Computed values

With transition-state theory on r2SCAN+rVV10, we obtain for the reaction Ru(tmm)(CO)2* + H2 → Ru(tmm)(CO)(H2)* + CO on amorphous Si3N4 with 4.3 NH2 and 4.3 NH per nm², carrying the product of Ru(tmm)(CO)3 → Ru(tmm)(CO)2* + CO (1.16 nm² cell, gas at 10 Pa) (remark: not checked against measurements; a lower path may exist; its edge-sharing tetrahedra may be unusually reactive; one patch of a glass that a learned potential made; the slab has a lower form; with estimated vibrations) a log10 of the prefactor of the reaction from the adsorbed state in s⁻¹ (250 °C) of 12.0 and a log10 of the rate constant of the reaction from the adsorbed state in s⁻¹ (250 °C) of -5.9.
Calculations on the reaction Mo(cht)(CO)3 → C10H7MoO3* + H* (by C-H scission; Mo(cht)(CO)3 = tricarbonyl(cycloheptatriene)molybdenum) at a full inhibitor layer of 3-hexyne (bound by hexyne → C6H9* + ½ H2; 3.4 per nm²) on clean W(110) surface (A = 1.48 nm², P = 10 Pa) with transition-state theory on r2SCAN+rVV10 (remark: not checked against measurements; from a constrained structure, not a true saddle; the top may be a constrained point on the way into the layer; with estimated vibrations) yield a log10 of the prefactor of the reaction from the adsorbed state in s⁻¹ (250 °C) of 9.7 and a log10 of the rate constant of the reaction from the adsorbed state in s⁻¹ (250 °C) of -21.5.
With transition-state theory on r2SCAN+rVV10, we obtain for the reaction PhSH → SPh* + H* (by S-H scission; PhSH = benzenethiol) on non-crystalline HfO$_2$ with 6.7 surface OH groups per square nanometer (A = 1.19 nm², P = 10 Pa) (remark: this method missed its lab check on sticking probabilities; one patch of a glass that a learned potential made; with estimated vibrations) a log10 of the prefactor of the reaction from the adsorbed state in s⁻¹ (250 °C) of 12.6 and a log10 of the rate constant of the reaction from the adsorbed state in s⁻¹ (250 °C) of 12.4.
With transition-state theory on r2SCAN+rVV10, we obtain for the reaction O-H* + HfCl4 → O-HfCl3* + HCl at a full inhibitor layer of ethanol (bound by EtOH + OH* → C2H5O* + H2O; 5.6 per nm²), less one molecule per cell, on Cu$_2$O(100) slab with 5.6 bridge-bonded OH per nm² (native Cu oxide model) (A = 1.43 nm², P = 10 Pa) (remark: not checked against measurements; with estimated vibrations) a log10 of the prefactor of the reaction from the adsorbed state in s⁻¹ (250 °C) of 13.1 and a log10 of the rate constant of the reaction from the adsorbed state in s⁻¹ (250 °C) of 4.8.
Calculations on the reaction GaMe3 → GaMe2* + Me* (GaMe3 = trimethylgallium) at a full inhibitor layer of (dimethylamino)trimethylsilane (bound by SiMe3(NMe2) → SiC5H14N* + ½ H2; 2.0 per nm²), less one molecule per cell, on clean Mo(110) surface (A = 1.54 nm², P = 10 Pa) with transition-state theory on r2SCAN+rVV10 (remark: not checked against measurements; from a constrained structure, not a true saddle; the true top may be higher; with estimated vibrations) yield a log10 of the prefactor of the reaction from the adsorbed state in s⁻¹ (250 °C) of 13.1 and a log10 of the rate constant of the reaction from the adsorbed state in s⁻¹ (250 °C) of 9.1.
Calculations on the reaction [C6H5N]H* + Ti(NMe2)4 → [C6H5N]Ti(NMe2)3* + HNMe2 (Ti(NMe2)4 = tetrakis(dimethylamido)titanium) at a full inhibitor layer of aniline (bound by aniline + OH* → C6H6N* + H2O; 2.7 per nm²) on non-crystalline TiO$_2$ with 4.1 surface OH groups per square nanometer (A = 1.46 nm², P = 10 Pa) with transition-state theory on r2SCAN+rVV10 (remark: not checked against measurements; one patch of a glass that a learned potential made; with estimated vibrations) yield a log10 of the prefactor of the reaction from the adsorbed state in s⁻¹ (250 °C) of 8.1 and a log10 of the rate constant of the reaction from the adsorbed state in s⁻¹ (250 °C) of -1.7.
With transition-state theory on r2SCAN+rVV10, we obtain for the reaction O-H* + MoCl5 → O-MoCl4* + HCl at a full inhibitor layer of butylphosphonic acid (bound by BuPO3H2 + OH* → PC4H10O3* + H2O; 3.4 per nm²) on non-crystalline SiO$_2$ with 4.1 surface OH groups per square nanometer (A = 1.45 nm², P = 10 Pa) (remark: not checked against measurements; a higher saddle may lie on the way; from a constrained structure, not a true saddle; one patch of a glass that a learned potential made; the slab has a lower form; with estimated vibrations) a log10 of the prefactor of the reaction from the adsorbed state in s⁻¹ (400 °C) of 12.2 and a log10 of the rate constant of the reaction from the adsorbed state in s⁻¹ (400 °C) of -9.0.
With transition-state theory on r2SCAN+rVV10, we obtain for the reaction MoOCl3* + H2 → MoHCl3(OH)* on N-MoOCl$_3$* on AlN(0001) (surface Al terminated by 75% NH$_2$ and 25% NH$_3$), formed by reaction of MoOCl$_4$ with N-H* and elimination of HCl (A = 1.00 nm², P = 10 Pa) (remark: not checked against measurements; the polar slab has an unscreened field; the precursor's own reaction is doubtful; the reference surface relaxed to a lower form; with estimated vibrations) a log10 of the prefactor of the reaction from the adsorbed state in s⁻¹ (250 °C) of 10.1 and a log10 of the rate constant of the reaction from the adsorbed state in s⁻¹ (250 °C) of -8.8.
Calculations on the reaction [C2H3O2]* + Hf(MeCp)2Me(OMe) → Me* + [C2H3O2]Hf(MeCp)2(OMe)* (Hf(MeCp)2Me(OMe) = methoxo(methyl)bis(methylcyclopentadienyl)hafnium) at a full inhibitor layer of acetic acid (bound by AcOH → C2H3O2* + ½ H2; 7.6 per nm²), less one molecule per cell, on bare Ru(0001) (1.57 nm² cell, gas at 10 Pa) with transition-state theory on r2SCAN+rVV10 (remark: not checked against measurements; a higher saddle may lie on the way; an unconfirmed saddle; with estimated vibrations) yield a log10 of the prefactor of the reaction from the adsorbed state in s⁻¹ (250 °C) of 10.5 and a log10 of the rate constant of the reaction from the adsorbed state in s⁻¹ (250 °C) of -9.3.
With transition-state theory on r2SCAN+rVV10, we obtain for the reaction SiMe2(nBu)(NMe2) → SiMe2(nBu)* + NMe2* (SiMe2(nBu)(NMe2) = butyl(dimethylamino)dimethylsilane) on non-crystalline Al$_2$O$_3$ with 7.2 surface OH groups per square nanometer (A = 2.22 nm², P = 10 Pa) (remark: this method missed its lab check on sticking probabilities; one patch of a glass that a learned potential made; the slab has a lower form; with estimated vibrations) a log10 of the prefactor of the reaction from the adsorbed state in s⁻¹ (250 °C) of 12.2 and a log10 of the rate constant of the reaction from the adsorbed state in s⁻¹ (250 °C) of -2.9.
Calculations on the reaction Mo(PhEt)2 → Mo(PhEt)* + PhEt* (Mo(PhEt)2 = bis(ethylbenzene)molybdenum) at a full inhibitor layer of pyridine (bound by pyridine → C5H4N* + ½ H2; 4.5 per nm²) on bare TiN(100) slab (A = 1.78 nm², P = 10 Pa) with transition-state theory on r2SCAN+rVV10 (remark: not checked against measurements; from a constrained structure, not a true saddle; its electronic state is in doubt; with estimated vibrations) yield a log10 of the prefactor of the reaction from the adsorbed state in s⁻¹ (250 °C) of 12.8 and a log10 of the rate constant of the reaction from the adsorbed state in s⁻¹ (250 °C) of -68.7.
Calculations on the reaction O-H* + Hf(NMe2)4 → O-Hf(NMe2)3* + HNMe2 (Hf(NMe2)4 = tetrakis(dimethylamido)hafnium) at a full inhibitor layer of butylphosphonic acid (bound by BuPO3H2 + OH* → PC4H10O3* + H2O; 4.5 per nm²), less one molecule per cell, on hydroxylated monoclinic ZrO$_2$ ($\bar{1}$11) surface with a bridging OH density of 4.5 nm⁻² (A = 1.33 nm², P = 10 Pa) with transition-state theory on r2SCAN+rVV10 (remark: not checked against measurements; a higher saddle may lie on the way; an unconfirmed saddle; the reference layer relaxed to a lower form; with estimated vibrations) yield a log10 of the prefactor of the reaction from the adsorbed state in s⁻¹ (250 °C) of 7.1 and a log10 of the rate constant of the reaction from the adsorbed state in s⁻¹ (250 °C) of -8.4.